compound, space group, system, method, DOS within ~0.2 eV of EF [states/eV per atom]
rhombohedral ZnSnCTe, "R3m, No. 160", "(11-20) face, t_film = 5.6 Å", DFT-LDA, 0.241
IrNi2Cu, Pmmm, "(110) surface, 4.2 Å film", DFT (PBEsol), 1.853